Simulation summary

PET-OMat-S (machine-learned potential) run on carbon diselenide (CSe2) (space group No. 64) (remark: doubtful: it includes the strain energy of another functional's geometry) finished: structural energy difference relative to the Pbcn form = -1.37 meV/atom